1. Al₂Ni₂Si₂TaTi (Pmm2): HSE12 (remark: doubtful: the cell and its end members may not have kept one structure) energy relative to the composition-weighted average of TiTaNi₂Al₄ and TiTaNi₂Si₄ in their Pmm2 forms 38.93 meV atom⁻¹